HSE06 ΔSCF on r2SCAN+rVV10 geometries gives a C atom (in C2H6ClO3Si; bonded to 3 H and Si) of the adsorbed product of the step O-SiMe2Cl* + O3 → O-SiMeCl(OOOMe)* (earlier: SiMe2Cl2 binds at O-H and loses Cl as HCl) on α-cristobalite SiO₂ (101) with silanol number αOH = 4.9 nm⁻² (single silanols) (adsorbate coverage of 0.61 per nm²) (remark: not checked against measurements; the product may have lower forms) a core-level C 1s binding-energy shift (relative to C bonded to 3 H and Si in gaseous SiMe2Cl2) of -0.39 eV.
PBEsol ΔSCF on r2SCAN+rVV10 geometries predicts that a C atom (bonded to H, N and C; one of 2 alike) of intact adsorbed pyridine on adsorbate-free β-Ga₂O₃(010) (adsorbate coverage of 0.73 per nm²) (remark: not checked against measurements; the surface is metastable, as it has a lower form) has a C 1s core-level shift relative to the C bonded to H, N and C in gas-phase pyridine of 0.74 eV.
r2SCAN ΔSCF on r2SCAN+rVV10 geometries gives a C atom (in C5H7O2; bonded to H and 2 C) of reacted acetylacetone (enol) (split into C5H7O2 (on Hf) and H (on O)) on clean amorphous HfO₂ (adsorbate coverage of 0.84 per nm²) (remark: not checked against measurements; one small patch, and a learned potential made the glass; other products may be lower) a C 1s binding energy shift relative to C bonded to H and 2 C in gas-phase acetylacetone of 0.18 eV, an initial-state part of the C 1s shift (relative to C bonded to H and 2 C in gaseous Hacac) of 1.42 eV and a final-state (screening) part of the C 1s shift (relative to C bonded to H and 2 C in gaseous Hacac) of -1.24 eV.
r2SCAN ΔSCF on r2SCAN+rVV10 geometries predicts that a C atom (bonded to H, N and C; C-N 1.35 Å, C-C 1.38 Å) of intact adsorbed pyridine on AlN(0001) with 3/4 ML of F (1 ML = one per top-layer Al atom) (adsorbate coverage of 1.00 per nm²) (remark: not checked against measurements; the slab has an unscreened polarization field; a bond of the surface opens) has a C 1s core-level shift relative to the C bonded to H, N and C in gas-phase pyridine of 0.15 eV, an initial-state part of the C 1s shift (relative to C bonded to H, N and C in gaseous pyridine) of 1.41 eV and a final-state (screening) part of the C 1s shift (relative to C bonded to H, N and C in gaseous pyridine) of -1.26 eV.
r2SCAN ΔSCF on HSE06 geometries gives a C atom (bonded to 4 Si at 1.86 to 1.95 Å; 3.1 Å from the defect's centre; 3.7 Å into the 4H-SiC from the interface) at a C vacancy (charge +2; 5.6 Å into the 4H-SiC from the interface) in a stack of SiO2 on 4H-SiC(1-100) (remark: atoms' shifts narrowly missed their lab check; one small model of the interface) a C 1s CLS vs. the mean BE inside defect-free 4H-SiC of 0.97 eV.
r2SCAN ΔSCF predicts that an Al–C defect pair (Al(Si)–C(Si)) in 4H-SiC (4H polytype, charge -1, on the Si site with 4 C at 1.88 to 1.89 Å, atom: C with 3 Si at 1.84 to 1.85 Å and 1 Al at 1.97 Å, 2.0 Å from the defect) (remark: such values missed their lab check) has a carbon 1s core-electron binding energy minus its value at the same site in the defect-free lattice of -1.11 eV, a C 1s core-level binding energy shift relative to the average over C sites in the perfect crystal of -1.14 eV, an initial-state contribution to the C 1s core-level shift relative to the same site in the perfect crystal of -1.14 eV and a final-state contribution to the C 1s core-level shift relative to the same site in the perfect crystal of 0.03 eV.
r2SCAN ΔSCF on r2SCAN+rVV10 geometries predicts that a C atom (bonded to 3 H and N; one of 6 alike) of intact adsorbed SiH(NMe2)3 on unpassivated germanium (100) in the p(2×2) tilted-dimer structure (adsorbate coverage of 0.78 per nm²) (remark: not checked against measurements) has a C 1s binding energy shift with respect to C bound to 3 H and one N in gaseous tris(dimethylamino)silane of 1.02 eV, a C 1s BE shift (initial-state only, vs. C bound to 3 H and N in (Me2N)3SiH gas) of 2.11 eV and a final-state (screening) part of the C 1s shift relative to C bonded to 3 H and N in gaseous SiH(NMe2)3 of -1.09 eV.
r2SCAN ΔSCF on r2SCAN+rVV10 geometries gives a C atom (in C2H5; bonded to 3 H and C) of the adsorbed product of the step ZnEt2 → ZnEt* + Et* on bare wurtzite ZnO(10-10) (coverage 0.75 per nm²) (remark: not checked against measurements; the product may have lower forms) a ΔEB(C 1s) versus C bonded to 3 H and C in ZnEt2 vapour of -1.01 eV, an initial-state part of the C 1s shift (relative to C bonded to 3 H and C in gaseous ZnEt2) of 0.46 eV and a final-state effect on the C 1s BE shift relative to C bonded to 3 H and C in gaseous ZnEt2 of -1.47 eV.
RPBE ΔSCF on r2SCAN+rVV10 geometries gives a C atom (in C2H5Zn; bonded to 2 H, C and Zn) of the adsorbed product of the step ZnEt2 → ZnEt* + Et* on clean Pt(111) surface (adsorbate coverage of 0.94 per nm²) (remark: not checked against measurements; the program warned about the relaxation's electronic state; the product may have lower forms) a core-level C 1s binding-energy shift (relative to C bonded to 2 H, C and Zn in gaseous ZnEt2, after adding the adsorbate-free surface's work function) of -1.07 eV.
r2SCAN ΔSCF on r2SCAN+rVV10 geometries gives a C atom (in C12H31MoN4; bonded to 3 H and N; C-N 1.47 Å) of reacted Mo(NtBu)2(NMe2)2 (turned into C12H31MoN4 (with H from the slab, on O)) on OH-terminated amorphous Al₂O₃ (7.2 OH nm⁻²) (adsorbate coverage of 0.45 per nm²) (remark: not checked against measurements; one small patch, and a learned potential made the glass; the surface is metastable, as it has a lower form; other products may be lower) a C 1s ΔEB vs. gas-phase Mo(NtBu)2(NMe2)2 C bonded to 3 H and N of 0.79 eV, an initial-state part of the C 1s shift (relative to C bonded to 3 H and N in gaseous Mo(NtBu)2(NMe2)2) of 1.38 eV and a final-state (screening) part of the C 1s shift (relative to C bonded to 3 H and N in gaseous Mo(NtBu)2(NMe2)2) of -0.59 eV.
r2SCAN ΔSCF on r2SCAN+rVV10 geometries predicts that a C atom (in CH3; bonded to 3 H, and to Al and 2 Ru of the surface) of reacted Pt(MeCp)Me3 (split into C8H12Pt (on Al and Ru), CH3 (on Al and Ru) and H (on Ru)) on clean (110) surface of RuAl (adsorbate coverage of 1.00 per nm²) (remark: not checked against measurements; other products may be lower) has a C 1s BE shift (adsorbate-free surface WF added, ref. C bonded to 3 H and Pt in MeCpPtMe3 gas) of -0.38 eV.
RPBE ΔSCF on r2SCAN+rVV10 geometries predicts that a C atom (bonded to 2 H, C and Zn) of intact adsorbed ZnEt2 on clean W(110) surface (adsorbate coverage of 0.88 per nm²) (remark: not checked against measurements; at best metastable, as a reacted form is lower) has a core-level C 1s binding-energy shift (relative to C bonded to 2 H, C and Zn in gaseous ZnEt2, after adding the adsorbate-free surface's work function) of -1.64 eV.